First-principles data

- Sr4Hf3TiO12 (space group P-1): r²SCAN shifted to the HSE06 gap refractive index at 589 nm (at 26° from a) 2.05, refractive index at 589 nm (at 30° from b) 2.06, refractive index at 589 nm (at 39° from c) 2.06
- NaLi3ZnTeO6 (space group C2): r²SCAN shifted to the HSE06 gap refractive index at 589 nm (nearly perpendicular to the ab plane) 1.77, refractive index at 589 nm (along b) 1.80, refractive index at 589 nm (at 4° from a) 1.81
- S4I2O15 (space group P1): r²SCAN+rVV10 shifted to the HSE06 gap refractive index at 589 nm (at 47° from a) 1.69, refractive index at 589 nm (at 15° from b) 1.95, refractive index at 589 nm (at 37° from c) 1.99
- MnFe(PO4)2 (space group Pmn2_1): r²SCAN+U shifted to the HSE06 gap refractive index at 589 nm (along a) 1.92, refractive index at 589 nm (along b) 1.97, refractive index at 589 nm (along c) 1.86
- AlCrSe3 (space group P2_1/m): r²SCAN+rVV10 shifted to the HSE06 gap refractive index at 589 nm (at 23° from c) 3.07, refractive index at 589 nm (at 30° from a) 3.25, refractive index at 589 nm (along b) 3.44
- KH2PO4 (space group Fdd2): r²SCAN shifted to the HSE06 gap refractive index at 589 nm (along a) 1.54, refractive index at 589 nm (along b) 1.52, refractive index at 589 nm (along c) 1.49; vs experiment: KH2PO4 (I-42d): refractive index = 1.51 (at 579 nm, in the basal plane, 293 K), refractive index = 1.4668 (single crystal, at 632.816 nm, along c, 298 K, relative to air)
- BaLaCuSe3 (space group Pnma): r²SCAN+rVV10 shifted to the HSE06 gap refractive index at 589 nm (along a) 3.02, refractive index at 589 nm (along b) 2.98, refractive index at 589 nm (along c) 2.92
- Sr3CrSbO7 (space group I4mm): r²SCAN+U shifted to the HSE06 gap refractive index at 589 nm (across c) 1.98, refractive index at 589 nm (along c) 2.02
- C6H13NO3 (space group P-1): r²SCAN+rVV10 shifted to the HSE06 gap refractive index at 589 nm (at 44° from c) 1.53, refractive index at 589 nm (at 44° from b) 1.57, refractive index at 589 nm (at 45° from a) 1.62
- Sr(ClO4)2·4H2O (space group P-1): r²SCAN+rVV10 shifted to the HSE06 gap refractive index at 589 nm (at 33° from c) 1.54, refractive index at 589 nm (at 51° from a) 1.56, refractive index at 589 nm (at 19° from b) 1.56
- Na2SnGeO4 (space group Pmn21): r²SCAN shifted to the HSE06 gap refractive index at 589 nm (along a) 2.09, refractive index at 589 nm (along b) 1.90, refractive index at 589 nm (along c) 1.93
- NaAgRuCl6 (space group P-31c): r²SCAN shifted to the HSE06 gap refractive index at 589 nm (across c) 2.22, refractive index at 589 nm (along c) 2.72
- ScP3O9 (space group Cc): r²SCAN shifted to the HSE06 gap refractive index at 589 nm (along b) 1.59, refractive index at 589 nm (at 56° from c) 1.60, refractive index at 589 nm (at 19° from a) 1.61
- Rb3CuMg2Cl9 (space group C2/m): r²SCAN+rVV10 shifted to the HSE06 gap refractive index at 589 nm (at 23° from c) 1.77, refractive index at 589 nm (along b) 1.77, refractive index at 589 nm (at 25° from a) 1.85
- C10H14N2O8P2Zn2 (space group P2_1/c): r²SCAN+rVV10 shifted to the HSE06 gap refractive index at 589 nm (at 11° from a) 1.64, refractive index at 589 nm (along b) 1.69, refractive index at 589 nm (at 23° from c) 1.85
- MgHgP2O7 (space group P-1): r²SCAN shifted to the HSE06 gap refractive index at 589 nm (at 37° from c) 1.73, refractive index at 589 nm (at 27° from a) 1.79, refractive index at 589 nm (at 17° from b) 1.80
- La5GaSe8 (space group I-4): r²SCAN+rVV10 shifted to the HSE06 gap refractive index at 589 nm (across c) 3.36, refractive index at 589 nm (along c) 3.26
- CuSO4 (space group P-1): r²SCAN shifted to the HSE06 gap refractive index at 589 nm (at 28° from a) 1.69, refractive index at 589 nm (at 50° from b) 1.70, refractive index at 589 nm (at 36° from c) 1.87
- C10H9N3 (space group P-1): r²SCAN+rVV10 shifted to the HSE06 gap refractive index at 589 nm (at 35° from c) 1.51, refractive index at 589 nm (at 8° from a) 1.92, refractive index at 589 nm (at 30° from b) 2.29
- K2LaBiO4 (space group P2/m): r²SCAN shifted to the HSE06 gap refractive index at 589 nm (perpendicular to the ab plane) 2.03, refractive index at 589 nm (along b) 2.19, refractive index at 589 nm (along a) 2.19
- Fe5Sb(PO4)6 (space group P1): r²SCAN+U shifted to the HSE06 gap refractive index at 589 nm (at 60° from c) 1.82, refractive index at 589 nm (at 55° from b) 1.82, refractive index at 589 nm (at 26° from a) 1.84
- Cs2K2HgBi2 (space group R-3m): r²SCAN shifted to the HSE06 gap + SOC refractive index at 589 nm (across c) 2.76, refractive index at 589 nm (along c) 4.73
- CsUF5 (space group Imma): r²SCAN+U shifted to the HSE06 gap refractive index at 589 nm (along a) 1.47, refractive index at 589 nm (along b) 1.44, refractive index at 589 nm (along c) 1.47
- Rb2B2P2S9 (space group Pmn2_1): r²SCAN+rVV10 shifted to the HSE06 gap refractive index at 589 nm (along a) 2.24, refractive index at 589 nm (along b) 2.19, refractive index at 589 nm (along c) 2.19